- SnSi11 (C222, no. 21), +1.5% biaxial strain in the (001) plane: DFT-PBEsol (remark: doubtful) E_strain 4.962 meV per atom
- ordered Sc0.25In0.75N (Pm-3m, no. 221), -2.4% uniaxial strain along [111]: PET-MAD-S 1.6 (machine-learned potential) E_strain 7.280 meV per atom, uniaxial stress σ (positive in tension) -7.827 GPa
- SiO2 (Fd-3m), +1.2% uniaxial strain along [111]: DFT-PBE E_strain 1.455 meV per atom, uniaxial stress σ (positive in tension) 2.452 GPa
- wurtzite GaAs (P63mc), -2% biaxial strain in the (10-10) plane: DFT-PBEsol E_strain 8.842 meV per atom, direction-averaged in-plane stress σip (positive for tension) -3.208 GPa
- cubic AlN (F-43m, no. 216), +2% uniaxial strain along [001], other dimensions held: DFT-r2SCAN E_strain 3.994 meV per atom, uniaxial stress σ (positive in tension) 6.114 GPa
- ordered ZnS0.5Se0.5 (P3m1, no. 156), -4.5% biaxial strain in the (0001) plane: MACE-MPA-0 (machine-learned potential) E_strain 39.87 meV per atom, direction-averaged in-plane stress σip (positive for tension) -6.809 GPa
- B11 TiCu, +1% biaxial strain in the (100) plane, other dimensions held: PET-OMat-S (machine-learned potential) E_strain 2.418 meV per atom, direction-averaged in-plane stress σip (positive for tension) 2.591 GPa
- RuIr2NbO8 (Cmm2, no. 35), +0.8% uniaxial strain along [001]: MACE-MPA-0 (machine-learned potential) E_strain 0.408 meV per atom, uniaxial stress σ (positive in tension) 1.476 GPa
- Mn3AlC (Pm-3m, no. 221), -0.8% uniaxial strain along [110]: MACE-MPA-0 (machine-learned potential) E_strain 0.552 meV per atom, uniaxial stress σ (positive in tension) -1.961 GPa
- W4SSe7 (Cm), +3% uniaxial strain along [100]: DFT (LDA) E_strain 3.034 meV per atom, uniaxial stress σ (positive in tension) 1.460 GPa
- TlGaPAs (Pmm2, no. 25), -1.5% biaxial strain in the (001) plane: DFT-PBE E_strain 3.198 meV per atom, direction-averaged in-plane stress σip (positive for tension) -1.325 GPa
- NaO4I (I41/a, no. 88), +2.4% uniaxial strain along [110]: PW91 E_strain 0.927 meV per atom, uniaxial stress σ (positive in tension) 0.774 GPa